Computed values

Q: What does DFT-LDA give for ZnIrTi4 (space group #123)?
A: The density of states within about 0.2 eV of the Fermi level is 0.673 states/eV per atom.

Task: estimate the r2SCAN meta-GGA result for GaSc3O (space group #221) (same cell size and shape as Sc3AlO).
Answer: density of states within about 0.2 eV of the Fermi level 0.626 states/eV per atom

Task: estimate the AM05 result for AgNb2 (space group #139).
Answer: density of states within about 0.2 eV of the Fermi level 0.714 states/eV per atom

Q: What does r2SCAN meta-GGA give for SnSi4Ge2C (space group #6) (-1% biaxial strain parallel to (001))?
A: The density of states within about 0.2 eV of the Fermi level is 0.111 states/eV per atom, the energy relative to the unstrained cell is 2.528 meV/atom and the mean in-plane stress, positive in tension is -1.999 GPa.

Task: estimate the DFT (PBEsol) result for NiRh5 (space group #123) (+2% [001] uniaxial strain, lateral dimensions fixed).
Answer: density of states within about 0.2 eV of the Fermi level 1.522 states/eV per atom, energy relative to the unstrained cell 6.608 meV/atom and uniaxial stress, positive in tension 7.637 GPa

Task: estimate the DFT-LDA result for In4BN2Sb3 (space group #160) (remark: doubtful).
Answer: density of states within about 0.2 eV of the Fermi level 0.339 states/eV per atom

Q: What does rev-vdW-DF2 give for GeP (space group #187)?
A: The density of states within about 0.2 eV of the Fermi level is 0.430 states/eV per atom, the mean Fermi velocity is 10.69 10⁵ m/s and the energy relative to the P-3m1 structure is 245.3 meV/atom.

Task: estimate the rev-vdW-DF2 result for ordered Ga1.5Al0.5PBi (space group #160).
Answer: density of states within about 0.2 eV of the Fermi level 0.096 states/eV per atom

Q: What does MS-B86bl give for NbWSi2 (space group #99)?
A: The density of states within about 0.2 eV of the Fermi level is 0.399 states/eV per atom and the mean Fermi velocity is 4.211 10⁵ m/s.

Q: What does HSE06 hybrid DFT give for CuRhIr2 (space group #99)?
A: The density of states within about 0.2 eV of the Fermi level is 0.526 states/eV per atom and the mean Fermi velocity is 6.003 10⁵ m/s.

Q: What does DFT-LDA give for NbTiSr2O6 (space group #87) (same cell size and shape as Sr2AlNbO6)?
A: The density of states within about 0.2 eV of the Fermi level is 0.193 states/eV per atom.

Task: estimate the WC result for A15 IrMo3 (external pressure of 2.5 GPa).
Answer: density of states within about 0.2 eV of the Fermi level 1.118 states/eV per atom

Q: What does DFT-LDA give for Pd3In (space group Pm-3m)?
A: The density of states within about 0.2 eV of the Fermi level is 0.846 states/eV per atom and the mean Fermi velocity is 3.436 10⁵ m/s.

Q: What does OFR2 give for AgCo2Ru (space group #156) (external pressure of 6 GPa)?
A: The density of states within about 0.2 eV of the Fermi level is 0.859 states/eV per atom, the mean Fermi velocity is 3.313 10⁵ m/s, the spin polarisation near the Fermi level is -8.40 % and the largest spin moment on one atom is 1.731 μB.

Task: estimate the DFT (PBEsol) result for NiYSiN (space group #129) (same cell size and shape as LaNiSiN).
Answer: density of states within about 0.2 eV of the Fermi level 0.432 states/eV per atom

Task: estimate the HSE06 hybrid DFT result for CoIrSi2 (space group #31).
Answer: density of states within about 0.2 eV of the Fermi level 0.106 states/eV per atom